DFT results

- silanol-terminated SiO2(101) in the α-cristobalite structure, αOH = 4.9 OH/nm² (single silanols only), reaction O-HfCl3* + MeNH2 → O-HfCl2(NHMe)* + HCl (co-reactant's ligand exchange; following O-H* + HfCl4 → O-HfCl3* + HCl; the grafted Hf is bonded to one O and one OH of the surface), 1.63 nm² cell: HSE06-D3(BJ)//r2SCAN+rVV10 (remark: not checked against measurements) energy of adsorption before reaction, with negative values for bound states -1.33 eV, energy of reaction between isolated reactants and isolated products 0.88 eV, reaction energy at the most stable site found, from separated reactants to separated products 0.77 eV, reaction energy ΔE, separated reactants → adsorbed products (before desorption) 0.54 eV, energy required to desorb the gaseous product 0.34 eV